Crystal; Symmetry; System; Method; Result; expt.
K3RhH4F10; P-1, No. 2; -; r2SCAN+rVV10; enthalpy of formation -2.22 eV/atom; -
Sr3Hg2; P4/mbm, No. 127; -; r2SCAN, from the optical spectrum; plasma frequency of the conduction electrons 2.96 eV; -
AuTlAl4; P4/mmm; -; PBE; enthalpy of formation 0.02 eV/atom; -
Bi12SnO20; I23, No. 197; -; r2SCAN; "mass per unit volume 9.06 g/cm^3; E_compound − E_competing phases 16 meV per atom; atomization energy per atom 3.98 eV/atom"; -
Ga5Te6Cl3; Pm; -; r2SCAN+rVV10; enthalpy of formation -0.67 eV/atom; -
Li2TbGa; Fm-3m, No. 225; temperature: 300; scattering in proportion to the density of states in PBEsol with spin-orbit coupling; S (undoped, T = 300 K, τ⁻¹ ∝ DOS) -29 uV/K; -
ScBr3 (scandium bromide); P-31m, No. 162; -; HSE06; calculated minimum direct band gap 4.26 eV; ScBr3 (R-3): optical gap 3.5 eV (p to d band edge, approximate, optical absorption)
BaTeO3 (barium tellurite); R3c, No. 161; -; at 0 K, r2SCAN; "maximum clamped Pockels coefficient r^S 7.15 pm/V; largest product of refractive index cubed and clamped Pockels coefficient 57.2 pm/V; clamped n³r/ε in the optimal direction (ε parallel to the applied field) 4.35 pm/V"; -
W2O5Cl2; Cmm2, No. 35; -; an independent-particle absorption spectrum (r2SCAN+D4, shifted to HSE06's gap); "independent-particle electronic dielectric constant 5.03; independent-particle birefringence Δn in the long-wavelength limit 0.365; index of refraction n(λ → ∞) at the independent-particle level 2.24; calculated offset of the absorption edge above Eg 0.06 eV"; -
AgHg2Te2I; Cm, No. 8; -; HSE06 with spin-orbit coupling; difference between the minimum direct gap and the fundamental gap (HSE06+SOC) 0.00 eV; -
Rb3AuPb4; P-4m2, No. 115; -; r2SCAN+rVV10; mean atomic volume 41.2 Å^3/atom; -
LaRhGa3; Cmcm, No. 63; -; r2SCAN; room-temperature resistivity 33.0 μΩ-cm; -
NbOCl2 (niobium oxide dichloride); C2, No. 5; gap: G0W0, wavelength: 589, thickness: 500; r2SCAN+rVV10 with independent particles and G0W0's gap; "optical absorption coefficient α at 589 nm 0.00 per μm; photovoltaic efficiency limit for an absorber thickness of 500 nm 9.2 %; independent-particle electronic dielectric constant 4.91"; -
Ag5HgSbO6; P-31c, No. 163; -; r2SCAN+rVV10; net spin moment 0.00 μB per atom; -
Ca3P2 (calcium phosphide); C2/m, No. 12; -; r2SCAN; net spin moment 0.00 μB per atom; -
Zr7Sn; P-6m2, No. 187; -; r2SCAN; "mass per unit volume 6.86 g/cm^3; E_compound − E_competing phases 64 meV per atom; atomization energy per atom 5.53 eV/atom; total density of states (TDOS) at EF 0.90 per eV per atom"; -